formula	symmetry	method	result
cubic Si4Ge3C	P-43m, #215	r2SCAN meta-GGA	electronic DOS in a window of about ±0.4 eV centered on the Fermi energy 0.053 states/eV per atom
Mg2CdZnO4	P4/mmm	DFT (PBEsol)	unit cell dimension a 4.400 Å; lattice parameter c 4.401 Å